DFT results

Formula	Case	Functional	Remark	C Bader charge (ground state) [e]	Q_Bader of C (final state, incl. core-hole charge) [e]	Bader electron gain ΔN of the adsorbate in response to core ionization (overestimates the transferred charge)
clean m-HfO2(001)	C atom (in C2H5O; bonded to 2 H, O and C) of reacted Si(OEt)4 (split into C6H15O3Si (on Hf and O) and C2H5O (on Hf)), surface concentration Γ = 0.95 nm⁻²	r2SCAN on r2SCAN+rVV10 geometries	the surface is metastable, as it has a lower form; other products may be lower	0.50	-0.59	0.18